First-principles data

With r2SCAN+rVV10, we obtain for Ga2SnSe3 (R3m) a volume per atom of 27.0 Å^3/atom.

With r2SCAN meta-GGA, we obtain for V2MoN3 (P-6m2, #187) a volume per atom of 9.0 Å^3/atom.

With r2SCAN+rVV10, we obtain for AgAlTeSe (I212121, #24) a volume per atom of 27.2 Å^3/atom.

With r2SCAN+rVV10, we obtain for Mo8BS16Cl3 (R32, #155) a volume per atom of 19.8 Å^3/atom.